compound & space group & case & theory & remark & result \\
\hline
amorphous multicomponent oxide with In, Ga and Zn cations in a mole ratio of 1:2:1 & - & O atom (bonded to 1 In and 3 Ga at 1.87 to 2.41 Å), defect-free, quenched sample 8 & HSE06 on r²SCAN geometries & such values missed their lab check; a learned potential made the glass & ¹⁷O QCC (C_Q) 3.75 MHz \\
2H-MoTe2 (P63/mmc) with As on 6.25% of the Te sites (1.6×10²¹ cm⁻³) & - & bulk layered crystal, periodic array of neutral dopants, at the undoped r2SCAN+rVV10 lattice, no spin-orbit coupling & LAK on r²SCAN+rVV10 geometries & not checked against measurements; its carriers are neither clearly free nor bound & separation of the K conduction valley above the conduction band edge in the pristine host 0.171 eV; change in the K-point conduction valley energy measured from the band edge due to doping -0.062 eV; depth of the valence valley at K below the valence band edge in the undoped host 0.025 eV \\
free-standing Hf$_{0.5}$Zr$_{0.5}$O$_2$ slab (parent phase: polar orthorhombic Pca21, orientation: (010), cation layers: 6) & - & polar axis c, Hf and Zr in alternate planes, 2×1 cell, bare, doped with 2 Gd for Hf and 1 O vacancy per 53 Å² cell, dopants in the middle layers & r²SCAN+rVV10 & not checked against measurements; the doped film is only metastable; the k-mesh can miss a band edge; 4f levels left out & ionization energy of the surface with the higher vacuum level 8.08 eV; depth of the valence band maximum below the lower of the two surface vacuum levels 7.97 eV; electron affinity referenced to the higher of the slab's two vacuum levels 4.46 eV; E$_{vac}$ − E$_{CBM}$ on the side where the vacuum level is lower 4.36 eV; calculated band-gap energy (counting any surface states) 3.61 eV \\
Pca21-phase ZrO$_2$ doped with 3.12% Y and 3.12% Gd (cation-site basis) and containing 1.56% compensating O vacancies (O-site basis) & - & stress-free, one quasi-random Zr30YGdO63 cell, lowest unconstrained path found for polarization reversal in 32 formula units & r²SCAN+rVV10 & not checked against measurements & energy barrier to polarisation reversal, ΔE$_b$ 28.9 meV per formula unit \\
tetragonal Al$_2$Cu & I4/mcm, No. 140 & vacancy-mediated migration of antimony, on Al's site, paired with a vacancy of Al & optB86b-vdW on r²SCAN geometries & not checked against measurements & vacancy–solute binding energy, positive for attraction 0.26 eV \\
Ga$_2$O$_3$ in the amorphous phase & - & Ga atom (bonded to 5 O; 2.81 Å from the defect) at interstitial H (charge -1; as H on metal; nearest metals Ga at 1.7 Å, Ga at 1.9 Å, Ga at 2.8 Å, Ga at 3.2 Å and Ga at 3.3 Å) & HSE06 on r²SCAN geometries & such values missed their lab check; a learned potential made the glass; usually not the lowest form at this charge & C_Q (e²qQ/h) of ⁷¹Ga 19.7 MHz \\
In-Zn-O in the amorphous phase (In:Zn at. ratio 5:1) & - & In atom (neighbours O at 2.11, 2.12, 2.13, 2.24, 2.26 and 2.34 Å; nearest metal Zn at 2.94 Å; 2.69 Å from the defect) at interstitial H (charge +1; as a hydroxyl; nearest metals Zn at 2.5 Å, Zn at 2.5 Å, In at 2.7 Å, In at 2.7 Å and In at 2.8 Å) & r2SCAN meta-GGA & such values missed their lab check, which had only other elements; a learned potential made the glass & C_Q (e²qQ/h) of ¹¹⁵In -154 MHz; quadrupolar asymmetry parameter η$_Q$ 0.62 \\
zinc-blende InP & F-43m & Ta on In's site, net spin 1 μB at charge +1 and 2 μB at charge 0 & HISS & such values missed their lab check & energy released on relaxing charge state +1 from the equilibrium geometry of charge state 0 to its own 0.14 eV; Huang–Rhys S of the final charge state +1 after a vertical transition at the geometry of charge state 0 6.1; effective vibrational energy ħΩ of the charge +1 state along the +1/0 configuration coordinate 22 meV; energy released on relaxing charge state 0 from the equilibrium geometry of charge state +1 to its own 0.14 eV; Huang–Rhys S of the final charge state 0 after a vertical transition at the geometry of charge state +1 5.9; effective vibrational energy ħΩ of the charge 0 state along the +1/0 configuration coordinate 22 meV \\
(0001)-oriented wurtzite ZnO between short-circuited tantalum-terminated TaC(111) electrodes & - & 8 cation planes thick, rock-salt TaC strained to fit the film, single domain & r²SCAN+rVV10 & not checked against measurements; an interface reacted; sensitive to the k-mesh; carriers spilled into the film in r2SCAN+rVV10, so barriers and fields reflect a pinned band edge, not the interface & out-of-plane internal field E$_{int}$ in the film (positive if parallel to the polarization) 6.0 MV/cm \\
bare Mo(110) surface & - & band of the antisymmetric deformation of CH3 bonded to three Mo (mixed with the umbrella of CH3 bonded to three Mo; the lower in wavenumber of 2 such; one mode per cell) at the reacting site after the step InMe3 → InMe2* + Me*, 1.1 nm² cell & rev-vdW-DF2 & not checked against measurements; the product may have lower forms & IR intensity per cell from the dynamic dipole normal to the surface 2.5 km/mol \\
β-Si3N4(0001) with 6.0 NH2 and 6.0 NH per nm² & - & etch step (*N)2(*NH)SiF + HF(g) + HF(g) → (*N)(*NH)SiF2 + *NH + HF(g) (HF breaking the Si-N back bond (to *N), with a second HF as the proton's relay), 1.50 nm² cell & r²SCAN+rVV10 & this method missed its lab check on barriers; a barrierless path may exist; a higher saddle may lie on the way; the saddle covers only part of the step & reaction barrier with respect to the adsorbed reactant 1.59 eV; transition-state energy relative to the separated reactants -0.12 eV; backward barrier from the adsorbed product state 0.23 eV \\
α-quartz SiO$_2$(0001) surface at a geminal hydroxyl coverage of 9.7 nm⁻² & - & surface O atom (bonded to 2 Si, and to C of the adsorbate; 1.4 Å below the adsorbate-free surface's top heavy atom) beside intact adsorbed CH2, coverage 0.70 per nm² & r²SCAN ΔSCF on r²SCAN+rVV10 geometries & its lab check passed, but had no case like this; at best metastable, as a reacted form is lower & BE(O 1s) relative to E$_{vac}$ of the surface prior to adsorption (single-line experimental calibration) 540.10 eV; binding energy offset of the oxygen 1s photoemission peak from the substrate's own peak 2.09 eV; O 1s XPS shift due to initial-state effects, measured from the substrate's own peak 2.39 eV; O 1s core-level shift from the substrate line (final-state part only) -0.30 eV \\